Computed values

Q: What does r2SCAN meta-GGA give for Mn3Ir4 in R3?
A: The atomic volume is 14.0 Å^3/atom.

Q: What does r2SCAN meta-GGA give for TiNbNi2 in R3m?
A: The atomic volume is 13.6 Å^3/atom.